First-principles data

Q: What does r²SCAN+U give for tetragonal Mn2GeO6 (P4_2/mnm)?
A: The net magnetization is 0.00 Bohr magnetons per atom.

Task: estimate the r²SCAN result for orthorhombic CuRb2F4 (Cmce).
Answer: theoretical Eg (direct) 1.70 eV